First-principles data

Compound & Space group & System & Functional & Remark & Result \\
\hline
aluminum & Fm$\bar{3}$m & selenium on an aluminum site at a coherent twin boundary (CTB) on (111), referenced to the corresponding site in the bulk crystal & PBEsol on rescaled r2SCAN geometries (VASP) & not checked against measurements; the reference site may not be converged; a lower structure may be missing & E$_{seg}$ (hexagonal stacking, 0.0 Å from the fault midplane) -0.075 eV; relative energy of the site with local cubic stacking at a distance of 2.3 Å from the middle of the fault -0.071 eV \\
germanium & Fd$\bar{3}$m & indium on a germanium site at a coherent twin boundary (CTB) on (111), -1 charge state, referenced to the corresponding site in the bulk & r2SCAN (VASP) & not checked against measurements & E$_{seg}$ (hexagonal stacking, 1.2 Å from the fault midplane) -0.025 eV; relative energy of the site with local cubic stacking at a distance of 2.1 Å from the middle of the fault 0.000 eV; relative energy of the site with local cubic stacking at a distance of 4.5 Å from the middle of the fault 0.003 eV; relative energy of the site with local cubic stacking at a distance of 5.3 Å from the middle of the fault 0.003 eV \\
gallium arsenide & F$\bar{4}$3m & As_Ga at the (111) intrinsic stacking fault, 0 charge state, referenced to the corresponding site in the bulk & PBEsol on rescaled r2SCAN geometries (VASP) & not checked against measurements & E$_{site}$ at d = 0.4 Å from the fault center (cation-face side, hexagonal layer) -0.177 eV; E$_{site}$ (hexagonal stacking, 2.9 Å from the fault midplane toward the anion face) -0.042 eV \\
indium phosphide & F$\bar{4}$3m & interstitial He atom at an intrinsic stacking fault (ISF) on (111), q = 0, with respect to the lowest-energy site in the bulk & PBEsol on rescaled r2SCAN geometries (VASP) & not checked against measurements & site energy E$_{site}$ for a position adjacent to 3 In and 3 P, offset 1.8 Å from the middle of the fault toward the anion-polar face -0.167 eV \\
silicon carbide & P6$_3$mc & substitutional Pb on the Si site at the (5,3) triple Shockley stacking fault on the (0001) plane, 4H host, Zhdanov sequence running toward the Si-terminated surface, 0 charge state, energy zero at its bulk hexagonal site & HSE06 on r2SCAN geometries (VASP) & not checked against measurements & segregation energy E$_{seg}$ (negative if favorable) in locally cubic stacking, 0.9 Å from the fault center on the anion-face side 0.048 eV; E$_{site}$ at d = 1.6 Å from the fault center (cation-face side, hexagonal layer) -0.005 eV \\
ruthenium & Fm$\bar{3}$m & As_Ru at the (111) intrinsic stacking fault, referenced to the corresponding site in the bulk crystal & PBEsol on rescaled r2SCAN geometries (VASP) & not checked against measurements; the reference site may not be converged & E$_{seg}$ (hexagonal stacking, 1.1 Å from the fault midplane) 0.499 eV; relative energy of the site with local cubic stacking at a distance of 3.2 Å from the middle of the fault 0.181 eV; relative energy of the site with local cubic stacking at a distance of 5.4 Å from the middle of the fault -0.033 eV \\
AlSb & F-43m & Mg on Al's site at the intrinsic stacking fault on (111), charge -1, relative to its site in the bulk on the polar fault's lower-energy side & HSE06 on r2SCAN geometries (VASP) & not checked against measurements; uncertain by about 0.005 eV from the potential step across the fault & E$_{site}$ at d = 0.5 Å from the fault center (cation-face side, hexagonal layer) -0.025 eV; E$_{site}$ (hexagonal stacking, 3.1 Å from the fault midplane toward the anion face) -0.019 eV \\
GaP & F-43m & P vacancy at the coherent twin boundary on (111), a rotation twin, charge +1, relative to its site in the bulk on the polar fault's lower-energy side & r2SCAN (VASP) & not checked against measurements; uncertain by about 0.005 eV from the potential step across the fault & E$_{site}$ at d = 1.2 Å from the fault center (cation-face side, hexagonal layer) -0.014 eV; segregation energy E$_{seg}$ (negative if favorable) in locally cubic stacking, 2.0 Å from the fault center on the anion-face side -0.049 eV; site energy at 4.3 Å from the fault center toward the cation face (cubic stacking) 0.013 eV; segregation energy E$_{seg}$ (negative if favorable) in locally cubic stacking, 5.1 Å from the fault center on the anion-face side 0.002 eV; site energy at 7.5 Å from the fault center toward the cation face (cubic stacking) 0.004 eV \\
silicon & Fd$\bar{3}$m & interstitial He atom at an intrinsic stacking fault (ISF) on (111), q = 0, with respect to the lowest-energy site in the bulk & PBEsol on rescaled r2SCAN geometries (VASP) & not checked against measurements & E$_{site}$ at d = 1.6 Å from the fault center (next to 6 Si) -0.296 eV \\
scandium trialuminide & Pm$\bar{3}$m & molybdenum on a scandium site at a coherent twin boundary (CTB) on (111), reflection twin, referenced to its site in the bulk & PBEsol on rescaled r2SCAN geometries (VASP) & not checked against measurements; the reference site may not be converged & E$_{site}$ at d = 0.0 Å from the fault center (next to 12 Al) 0.018 eV; E$_{site}$ at d = 2.3 Å from the fault center (next to 12 Al) -0.107 eV \\
indium antimonide & F$\bar{4}$3m & Ti_In at the (111) intrinsic stacking fault, q = +1, with respect to the same defect in the bulk on the polar fault's low-energy side & PBEsol on rescaled r2SCAN geometries (VASP) & not checked against measurements; uncertain by about 0.005 eV from the potential step across the fault & E$_{site}$ at d = 0.5 Å from the fault center (cation-face side, hexagonal layer) -0.095 eV; E$_{site}$ (hexagonal stacking, 3.3 Å from the fault midplane toward the anion face) -0.070 eV \\
aluminum phosphide & F$\bar{4}$3m & Mg_Al at the (111) intrinsic stacking fault, q = -1, with respect to the same defect in the bulk on the polar fault's low-energy side & PBEsol on rescaled r2SCAN geometries (VASP) & not checked against measurements; uncertain by about 0.005 eV from the potential step across the fault & E$_{site}$ at d = 0.4 Å from the fault center (cation-face side, hexagonal layer) -0.008 eV; E$_{site}$ (hexagonal stacking, 2.8 Å from the fault midplane toward the anion face) -0.018 eV \\